First-principles data

In<sub>2</sub>AsP (space group P3m1, No. 156) by HSE06+D3 → enthalpy of formation -0.28 eV atom⁻¹
LiAsTe2 (space group R-3m) by DFT-r2SCAN → enthalpy of formation -0.38 eV atom⁻¹
Ti<sub>2</sub>BiRbO<sub>6</sub> (space group P4mm, No. 99) by DFT-PBEsol → enthalpy of formation -2.47 eV atom⁻¹
Ca<sub>3</sub>SiO (space group R-3m, No. 166) by DFT-HSE06 → enthalpy of formation -1.47 eV atom⁻¹
Be<sub>2</sub>CuFe (space group P4/mmm, No. 123) by DFT-r2SCAN → enthalpy of formation -0.09 eV atom⁻¹
AgInTe2 (space group Pmc21) by DFT-PBE → enthalpy of formation -0.28 eV atom⁻¹ [experiment: AgInTe2 (I-42d): formation enthalpy = -0.3187 eV/atom]
GaCuGeS<sub>4</sub> (space group I-4, No. 82) by DFT-r2SCAN → enthalpy of formation -0.58 eV atom⁻¹
Lu2PtH2Se (space group P-6m2) by r²SCAN+D3 → enthalpy of formation -1.13 eV atom⁻¹
Sn<sub>2</sub>CaF<sub>6</sub> (space group Pnnm, No. 58) by DFT-r2SCAN → enthalpy of formation -2.97 eV atom⁻¹
NbGaF<sub>6</sub> (space group R-3, No. 148) by r²SCAN+rVV10 → enthalpy of formation -2.96 eV atom⁻¹
NaLiTiSe3 (space group Cm) by DFT-r2SCAN → enthalpy of formation -1.33 eV atom⁻¹
RbSnBr3 (space group Pmc21) by r²SCAN+rVV10 → enthalpy of formation -1.30 eV atom⁻¹